First-principles data

Ti$_2$ReB$_2$ (P4/mbm) by PET-MAD-S 1.6 (machine-learned potential) => enthalpy of formation -0.9 eV atom⁻¹